| crystal | system | method | remark | result |
|---|---|---|---|---|
| amorphous In-Zn oxide (In:Zn = 1:3) | Zn atom (bonded to 4 O at 1.96 to 2.15 Å), defect-free, quenched sample 6 | LAK on r2SCAN geometries | such values missed their lab check; a learned potential made the glass | ⁶⁷Zn quadrupolar coupling constant C_Q 38.8 MHz |
| amorphous ternary oxide containing gallium and zinc in a mole ratio of 1 to 5 | Zn atom (with a share of the trapped electrons; neighbours O at 1.92 and 2.15 Å; nearest metal Zn at 2.45 Å; 2.73 Å from the defect) at interstitial H (charge -1; as a hydroxyl; nearest metals Ga at 2.4 Å, Zn at 2.6 Å, Zn at 2.7 Å, Zn at 2.8 Å and Zn at 2.8 Å) | r2SCAN | such values missed their lab check; a learned potential made the glass; metals trap two of the electrons, and in HSE06 such forms are almost never as stable as charge +1; includes a lasting rearrangement of the glass; the sign means little, as η is near 1 | ⁶⁷Zn quadrupolar coupling constant C_Q -38.2 MHz; EFG asymmetry parameter η 0.97 |
| amorphous ternary oxide containing indium and zinc in a mole ratio of 1 to 5 | Zn atom (bonded to 4 O; 3.91 Å from the defect) at interstitial H (charge +1; as a hydroxyl; nearest metals Zn at 2.3 Å, Zn at 2.3 Å, Zn at 2.6 Å, Zn at 2.6 Å and Zn at 2.7 Å) | r2SCAN | such values missed their lab check; a learned potential made the glass | ⁶⁷Zn quadrupolar coupling constant C_Q -12.5 MHz; EFG asymmetry parameter η 0.21 |
| amorphous ternary oxide containing gallium and zinc in a mole ratio of 1 to 2 | Zn atom (bonded to 4 O at 1.87 to 2.07 Å), undefected host, quenched structure no. 7 | LAK on r2SCAN geometries | such values missed their lab check; a learned potential made the glass; the sign means little, as η is near 1 | ⁶⁷Zn quadrupolar coupling constant C_Q 20.1 MHz |
| amorphous ternary oxide containing indium and zinc in a mole ratio of 1 to 1 | Zn atom (bonded to 4 O; 3.79 Å from the defect) at interstitial H (charge +1; as a hydroxyl; nearest metals In at 2.4 Å, Zn at 2.4 Å, In at 2.7 Å, Zn at 2.7 Å and In at 2.7 Å) | r2SCAN | such values missed their lab check; a learned potential made the glass | ⁶⁷Zn quadrupolar coupling constant C_Q 23.3 MHz; EFG asymmetry parameter η 0.57 |
| amorphous ternary oxide containing gallium and zinc in a mole ratio of 2 to 1 | Zn atom (with a share of the trapped electrons; neighbours O at 1.95, 1.98 and 2.06 Å; nearest metal Ga at 2.31 Å; 2.45 Å from the defect) at interstitial H (charge -1; as a hydroxyl; nearest metals Zn at 2.2 Å, Zn at 2.5 Å, Ga at 2.5 Å, Ga at 2.7 Å and Ga at 2.7 Å) | HSE06 on r2SCAN geometries | such values missed their lab check; a learned potential made the glass; the structure isn't a minimum in HSE06; metals trap two of the electrons; includes a lasting rearrangement of the glass; the sign means little, as η is near 1 | ⁶⁷Zn quadrupolar coupling constant C_Q -21.6 MHz; EFG asymmetry parameter η 0.90 |
| amorphous ternary oxide containing gallium and zinc in a mole ratio of 1 to 1 | Zn atom (bonded to 4 O at 1.91 to 2.09 Å), undefected host, quenched structure no. 3 | LAK on r2SCAN geometries | such values missed their lab check; a learned potential made the glass; the sign means little, as η is near 1 | ⁶⁷Zn quadrupolar coupling constant C_Q 23.4 MHz |
| amorphous InGaZnO_x (In/Ga/Zn molar ratio 3/1/1) | Zn atom (bonded to 4 O; 2.42 Å from the defect) at an O vacancy with one H 2.7 Å away (charge -1; as H on metal; the missing O was bonded to 2 In and 1 Ga; the metals nearest to the vacant site are In at 1.5 Å, Ga at 1.7 Å, In at 2.9 Å, Zn at 3.2 Å and In at 3.3 Å) | LAK on r2SCAN geometries | such values missed their lab check; a learned potential made the glass; metals trap two of the electrons, and in HSE06 such forms are almost never as stable as charge +1; includes a lasting rearrangement of the glass; the sign means little, as η is near 1 | ⁶⁷Zn quadrupolar coupling constant C_Q 18.2 MHz |
| amorphous In-Ga-Zn oxide (In:Ga:Zn = 2:1:3) | Zn atom (bonded to 4 O; 2.67 Å from the defect) at an O vacancy holding two H (charge 0; as two H on metals; the missing O was bonded to 3 In and 1 Zn; nearest metals In at 2.0 Å, Zn at 2.3 Å, In at 2.5 Å, In at 2.5 Å and Zn at 2.6 Å) | HSE06 on r2SCAN geometries | such values missed their lab check; a learned potential made the glass; the sign means little, as η is near 1 | ⁶⁷Zn quadrupolar coupling constant C_Q 26.7 MHz |
| amorphous ternary oxide containing indium and zinc in a mole ratio of 1 to 2 | Zn atom (bonded to 4 O at 1.99 to 2.04 Å) (the lower in coupling of 2 such), undefected host, quenched structure no. 5 | LAK on r2SCAN geometries | such values missed their lab check; a learned potential made the glass; the sign means little, as η is near 1 | ⁶⁷Zn quadrupolar coupling constant C_Q -16.7 MHz |
| amorphous InGaZnO_x (In/Ga/Zn molar ratio 1/2/1) | Zn atom (bonded to 4 O; to 5 O without the defect; 3.49 Å from the defect) at an O vacancy (charge 0; the missing O was bonded to 1 In, 1 Ga and 1 Zn; nearest metals In at 1.3 Å, Ga at 1.7 Å, Zn at 3.2 Å, In at 3.4 Å and Zn at 3.5 Å) | r2SCAN | such values missed their lab check; a learned potential made the glass; includes a lasting rearrangement of the glass | ⁶⁷Zn quadrupolar coupling constant C_Q 13.2 MHz; EFG asymmetry parameter η 0.75 |
| amorphous In-Zn oxide (In:Zn = 2:1) | Zn atom (bonded to 5 O at 1.90 to 2.48 Å), defect-free, quenched sample 4 | LAK on r2SCAN geometries | such values missed their lab check; a learned potential made the glass | ⁶⁷Zn quadrupolar coupling constant C_Q 47.3 MHz |
| amorphous In-Ga-Zn oxide (In:Ga:Zn = 1:3:6) | Zn atom (bonded to 3 O; to 4 O without the defect; 1.99 Å from the defect) at an O vacancy holding one H (charge -1; as H on metal; the missing O was bonded to 1 In, 1 Ga and 2 Zn; nearest metals Zn at 1.5 Å, Ga at 1.7 Å, Zn at 2.0 Å, In at 2.6 Å and Ga at 3.5 Å) | HSE06 on r2SCAN geometries | such values missed their lab check; a learned potential made the glass; metals trap two of the electrons, and in HSE06 such forms are almost never as stable as charge +1 | ⁶⁷Zn quadrupolar coupling constant C_Q 30.8 MHz |
| amorphous In-Ga-Zn oxide (In:Ga:Zn = 1:1:2) | Zn atom (bonded to 4 O; 3.79 Å from the defect) at an O vacancy holding one H (charge -1; as H on metal; the missing O was bonded to 1 In, 1 Ga and 1 Zn; nearest metals Ga at 1.7 Å, In at 2.2 Å, Zn at 2.4 Å, Zn at 3.1 Å and Zn at 3.2 Å) | r2SCAN | such values missed their lab check; a learned potential made the glass; it may ionize in a larger cell; metals trap two of the electrons, and in HSE06 such forms are almost never as stable as charge +1 | ⁶⁷Zn quadrupolar coupling constant C_Q -9.6 MHz; EFG asymmetry parameter η 0.55 |
| amorphous InGaZnO_x (In/Ga/Zn molar ratio 5/1/6) | Zn atom (bonded to 3 O; 3.15 Å from the defect) at an O vacancy with one H 2.7 Å away (charge -1; as H on metal; the missing O was bonded to 1 In, 1 Ga and 1 Zn; the metals nearest to the vacant site are Ga at 1.6 Å, Zn at 1.7 Å, In at 2.3 Å, Zn at 3.2 Å and Zn at 3.7 Å) | r2SCAN | such values missed their lab check; a learned potential made the glass; it may ionize in a larger cell; metals trap two of the electrons, and in HSE06 such forms are almost never as stable as charge +1 | ⁶⁷Zn quadrupolar coupling constant C_Q 51.2 MHz; EFG asymmetry parameter η 0.33 |